crystal; symmetry; system; functional; calculated band gap Eg [eV]
CaVZnF6; P312; (0001) biaxial strain, ε = +1.2%; r²SCAN; 1.4